First-principles data

r²SCAN molecular dynamics run on O-modified Cu(111) (1.5 O nm⁻² added to the bare surface), recoil ejection of CuO from the surface, kick along the outward normal to the group CuO as a whole with ligands that it shared with its neighbours, which has 9 Cu-Cu and 2 O-Cu bonds to the surface and whose Cu lies 1.09 Å below the highest atom, 0.66 nm² cell at 0 K, one trajectory after a recoil of 7.744 eV finished: rise of the CuO (at 13.43 fs) = 0.570 Å, rise of the CuO (at 26.17 fs) = 1.05 Å, rise of the CuO (at 41.91 fs) = 1.56 Å, rise of the CuO (at 61.77 fs) = 2.06 Å, rise of the CuO (at 81.8 fs) = 2.56 Å, rise of the CuO (at 100.89 fs) = 3.03 Å